{"compound": "CaZnBr2", "space_group": "R-3m", "method": "DFT-LDA", "remark": "doubtful: it includes the strain energy of another functional's geometry", "formation enthalpy [eV/atom]": -1.36}
{"compound": "Co2RuSi2", "space_group": "#139", "system": "+2% (001) biaxial strain", "method": "DFT-LDA", "near-Fermi-level density of states (DOS, window half-width ≈ 0.2 eV) [states/eV per atom]": 1.299, "spin polarisation in the vicinity of the Fermi level [%]": -10.77, "maximum spin magnetic moment on a single atom [μB]": 0.208}
{"compound": "CsI2", "space_group": "C2/m", "method": "DFT-LDA", "calculated lowest direct bandgap [eV]": 1.600}
{"compound": "TaVMn4Ga2", "space_group": "#139", "method": "DFT-LDA", "remark": "doubtful: it includes the strain energy of another functional's geometry", "formation enthalpy [eV/atom]": 0.00}